Compound	Symmetry	System	Theory	Remark	Work function [eV]
SrAuSn$_{2}$	Cmcm	(001) surface plane, 9.3 Å thin film	r2SCAN meta-GGA	-	3.98
Zr$_{2}$NbSe$_{6}$	-	sheet	MS0	-	5.13
Ag$_{5}$Al	Cmmm	(010) surface plane, 6.0 Å thin film	HISS	doubtful	4.27
WSi2C3	-	(010) film, about 14 Å thick (on the ordered crystal's own axes), with Ge for the outermost C	HSE06 hybrid DFT	-	4.50
PtCu$_{6}$	R$\bar{3}$m	(10$\bar{1}$1) surface plane, 6.9 Å thin film	r2SCAN meta-GGA	-	4.39
Ti$_{4}$AuInC$_{2}$	P$\bar{6}$m2	(11$\bar{2}$0) surface plane, 7.7 Å thin film	WC	-	3.23
Ti2PtAgAl2	P-6m2	(11-20) surface, 8.8 Å film	r2SCAN+SOC	-	4.69
PtAl$_{4}$Si	R$\bar{3}$m	(10$\bar{1}$0) surface plane, 6.1 Å thin film	r2SCAN meta-GGA	-	4.38
Cu2Sn3	-	(0001) film, about 8 Å thick, with Ni for the outermost Cu	GGA-PBEsol	-	4.11
ErPd2In intermetallic	Fm-3m	(110) face, 9.4 Å thick	GGA-PBEsol	-	3.40
FeCoPt	P-6m2	(11-20) surface, 4.1 Å film	r2SCAN meta-GGA	-	4.80
Pt$_{2}$Pd$_{2}$Sn	-	(100) film, ~9 Å slab cut parallel to {100} of the tetragonal parent structure, with Ni occupying the outermost Pd sites	vdW-DF-C09	-	4.67
Sr$_{2}$Ca$_{4}$La	P3m1	(11$\bar{2}$0) surface plane, 9.7 Å thin film	GGA-PBEsol	-	2.71
TiTaNb$_{2}$N$_{4}$	P4mm	(110) surface plane, 10.8 Å thin film	HSE06 hybrid DFT	doubtful	2.80
Sc$_{2}$Pt$_{3}$Sn	P$\bar{3}$m1	(10$\bar{1}$0) surface plane, 8.0 Å thin film	r2SCAN+SOC	-	4.05
Ag$_{2}$Cu$_{3}$Al	-	(001) film, about 13 Å thick, orientation given in the ordered crystal's axes, with nickel in place of the outermost silver	r2SCAN meta-GGA	-	4.71
B1 CeSb	-	(001) surface plane, 6.3 Å thin film	PBEsol+SOC	-	3.66
WFePt2	I4/mmm	(100) surface, 7.5 Å film	MS-B86bl	-	4.97
LaIrRhAs2	P4/nmm	(100) surface, 6.5 Å film	HISS	-	3.98
Au$_{3}$Cu$_{2}$	I4/mmm	(110) surface plane, 8.0 Å thin film	r2SCAN+D3(BJ)+SOC	-	5.00
FeCo$_{4}$Al$_{3}$	P4/mmm	(110) surface plane, 6.0 Å thin film	r2SCAN meta-GGA	doubtful	4.93
Ag$_{3}$O$_{4}$	-	(010) film, ~9 Å thick, outermost O replaced by N	DFT-LDA	-	5.87
Y$_{6}$Rh$_{5}$Pd	Cmmm	(010) surface plane, 7.2 Å thin film	vdW-DF3-opt2	-	3.82
CoNi	P$\bar{6}$m2	(11$\bar{2}$0) surface plane, 7.4 Å thin film	GGA-PBEsol	-	4.54